Dy3Ag4Sn4 (Immm) by DFT-r2SCAN (remark: 4f levels left out) -> calculated band-gap energy 0.00 eV
BeGeSb2 (No. 122) by r²SCAN+rVV10 -> bulk modulus 60 GPa
Sr2Sc2(B2O5)(BO3)2 (P-1) by DFT-r2SCAN -> high-frequency dielectric constant ε∞ (r2SCAN) 3.17
ordered Zr0.75Ti0.25Mo2O8 (No. 5) by r²SCANh -> ΔEf -2.46 eV/atom
TiZrGe (No. 139) by DFT-r2SCAN -> mass density 6.41 g/cm³, cohesive energy per atom 5.57 eV/atom, density of states at the Fermi level 0.45 per eV per atom
NbSe5 (No. 63) by r²SCAN+D4 -> net magnetization 0.00 μB/atom
MoTiC2(10-14) surface (No. 166) by the study of adsorption in HSE06+D4 (starting from r²SCAN's structures) -> ΔE_ads of H (HSE06-D4) -0.12 eV, E_ads of OH (HSE06+D4) -0.44 eV, hydrogen adsorption energy minus OH adsorption energy from HSE06 with the D4 dispersion correction 0.32 eV
Rb2SiS3 (No. 12) by r²SCAN+rVV10 -> net magnetization 0.00 μB/atom
GaBi3O6 (No. 36) by G0W0@r²SCAN -> one-shot GW band gap 3.83 eV
Pt2KSe3 (No. 164) by DFT-HSE06 -> calculated minimum vertical gap between the valence and conduction bands 1.82 eV, calculated electronic band gap Eg with SOC included 1.56 eV
Fe13Si3 (Pm-3m) by DFT-r2SCAN -> mean atomic volume 11.3 Å^3/atom
V4O9 (Pnma) by r²SCAN+U (remark: the magnetic order is undecided) -> net magnetization 0.15 μB/atom
Co4Pd3 (I4/mmm) by DFT-r2SCAN -> mean atomic volume 12.7 Å^3/atom
Zn3Rb2S4 (No. 72) by DFT-r2SCAN -> ΔEf -1.16 eV/atom
PdAg24P7Te32 (No. 1) by r²SCAN+rVV10 -> shear modulus G 11 GPa, elastic modulus 30 GPa
Al26YP27 (No. 216) by B3LYP -> calculated band-gap energy 2.98 eV